Task: estimate the HISS result for the LaNiRuGe<sub>2</sub>(100) surface (I-4m2) (film thickness 6.1 Å).
Answer: calculated band gap 0.0 eV

Task: estimate the HSE result for the (101) surface of Hf4CoAg (P4/mmm) (9.1 Å film) (remark: doubtful).
Answer: largest spin moment on one atom 1.669 μB

Task: estimate the HSE result for MgCdSSe (Cm).
Answer: mean distance from Cd to its 4 nearest neighbours 2.600 Å

Q: What does r²SCAN give for the Sr<sub>3</sub>NiAg(010) surface (C2/m) (film thickness 8.2 Å) (remark: doubtful: the cells may differ in a second way, such as a distortion that only some of them made, so their differences needn't come from the stated change)?
A: The work function is 2.4 eV.

Task: estimate the r²SCAN result for Ag2HgGeTe4 (I-4).
Answer: calculated gap between filled and empty levels 0.092 eV

Task: estimate the mBEEF result for the Hf<sub>2</sub>AsP(11-20) surface (R3m) (film thickness 7.3 Å) (remark: doubtful: it includes the strain energy of another functional's geometry).
Answer: surface energy 1.7 J/m²

Q: What does HSE give for Ag<sub>2</sub>CdSiS<sub>2</sub>Se<sub>2</sub> (C2)?
A: The calculated widest gap near the Fermi level is 1.711 eV and the calculated gap between filled and empty levels is 1.711 eV.

Q: What does mBJ give for Al<sub>2</sub>ZrO<sub>5</sub> (Cmcm)?
A: The mean electron effective mass is 4.00 electron masses.

Task: estimate the GGA-PBEsol result for a (100) slab of CaRuCuSi<sub>2</sub> (~8 Å thick, outermost Ca replaced by Sr).
Answer: calculated band gap 0.0 eV

Q: What does DSH give for a Pb<sub>In</sub> center in InCuHfSe<sub>3</sub> (Cmcm) (1 in every 6 substituted) (remark: doubtful)?
A: The calculated widest gap near the Fermi level is 0.751 eV and the net spin moment of the cell is 1 μB.

Task: estimate the rev-vdW-DF2 result for the YWN<sub>2</sub>(001) surface (Pnma) (film thickness 5.2 Å) (remark: doubtful: it includes the strain energy of another functional's geometry).
Answer: surface energy 2.8 J/m²

Task: estimate the r²SCAN result for a C<sub>i</sub> (q = 0) center in Mn<sub>3</sub>Ir (Pm-3m) (32-atom host supercell, Mn-rich regime).
Answer: formation energy 0.0 eV

Task: estimate the MACE-MPA-0 (machine-learned potential) result for the PtGeS(100) surface (Pca2<sub>1</sub>) (film thickness 8.8 Å).
Answer: surface energy 0.8 J/m²

Q: What does r²SCAN+D3(BJ) give for a 2D form of Ag<sub>2</sub>BrI (P6<sub>3</sub>mc) (layer count 1) (remark: doubtful)?
A: The ionization potential is 6.3 eV.

Q: What does MACE-MPA-0 (machine-learned potential) give for Mg6S5Se (R3)?
A: The elastic constant C44 is 18.55 GPa, the highest zone-centre vibration of the computed cell is 323.2 cm⁻¹, the Poisson's ratio (Hill average) is 0.347, the longitudinal speed of sound in a polycrystal is 5.812 km/s, the transverse speed of sound in a polycrystal is 2.812 km/s and the elastic Debye temperature is 326.7 K.

Task: estimate the r²SCAN+SOC result for the (100) surface of RhCu5 (Cmmm) (7.3 Å film) (remark: doubtful).
Answer: density of states within about 0.2 eV of the Fermi level 0.557 states/eV per atom

Task: estimate the HSE result for the (100) surface of Na2PtSe2 (Cmc21) (7.4 Å film).
Answer: ionization potential 4.7 eV

Q: What does PET-MAD-S 1.6 (machine-learned potential) give for Y4ZnPdAu2Al8 (Cm)?
A: The volume is 19 Å³ per atom.

Q: What does rev-vdW-DF2 give for the Y<sub>2</sub>Au<sub>2</sub>Bi(100) surface (P4/mbm) (film thickness 7.9 Å)?
A: The work function is 4.0 eV.

Q: What does r²SCAN give for Sb substituting for S (site 1 of 2) in a sheet of Zr3S5Te (1 in 20)?
A: The lattice constant a is 6.487 Å, the height between the outermost atoms is 3.854 Å, the mean distance from the doped site to its 3 nearest neighbours is 2.936 Å and the change in area per atom is -0.018 %.

Q: What does PBEsol+DMFT give for a V<sub>Sr</sub> (q = 0) center (site 1 of 2) in Sr<sub>3</sub>Ta<sub>2</sub>TiO<sub>9</sub> (P-3m1) (supercell of 45 atoms)?
A: The largest lasting moment of a d shell in the paramagnet is 0.315 μB and the largest instantaneous moment of a d shell is 1.330 μB.

Task: estimate the MS0 result for copper carbodiimide (Cmcm) (remark: doubtful: it includes the strain energy of another functional's geometry).
Answer: formation energy 0.4 eV per atom

Task: estimate the TM result for a V<sub>Nb</sub> (q = 0) center in TiNbCo<sub>4</sub>Al<sub>2</sub> (P-4m2) (supercell of 32 atoms).
Answer: density of states within about 0.4 eV of the Fermi level 0.759 states/eV per atom

Task: estimate the GGA-PBEsol result for a neutral Ir-on-Fe antisite in V6FeIr (Pm-3) (32-atom cell).
Answer: density of states within about 0.4 eV of the Fermi level 0.780 states/eV per atom

Task: estimate the GGA-PBEsol result for a Hg<sub>Al</sub> center (next to 1 As and 3 P) in In<sub>2</sub>Al<sub>3</sub>P<sub>2</sub>As<sub>3</sub> (Cm) (1 in every 15 substituted).
Answer: substitution energy 1.8 eV

Q: What does GGA-PBEsol give for the FeCo<sub>5</sub>Ga<sub>6</sub>(001) surface (Immm) (film thickness 18.1 Å)?
A: The work function is 5.0 eV.

Q: What does r²SCAN give for the Zr<sub>2</sub>SbP(11-20) surface (P6<sub>3</sub>/mmc) (film thickness 9.5 Å)?
A: The mean distance to the nearest neighbour is 2.618 Å, the distance between the film's outermost nuclei is 8.226 Å and the shortest distance between two atoms is 2.490 Å.

Task: estimate the GGA-PBEsol result for the Zr<sub>2</sub>Rh<sub>2</sub>In(100) surface (P4/mbm) (film thickness 3.7 Å).
Answer: calculated band gap 0.0 eV

Q: What does GGA-PBEsol give for the Nb<sub>2</sub>In<sub>5</sub>(100) surface (P4/mbm) (film thickness 15.0 Å)?
A: The calculated band gap is 0.0 eV.

Task: estimate the r²SCAN+SOC result for Sc<sub>8</sub>Bi<sub>3</sub>SbS<sub>4</sub> (Fmm2) (remark: doubtful: it includes the strain energy of another functional's geometry).
Answer: formation energy -1.4 eV per atom

Task: estimate the PBEsol+DMFT result for Ti<sub>2</sub>RuFe<sub>2</sub>IrZn<sub>2</sub> (P-4m2).
Answer: calculated band gap 0.0 eV

Task: estimate the r²SCAN result for Cs<sub>2</sub>CeBr<sub>6</sub> (P-3m1).
Answer: volume 38 Å³ per atom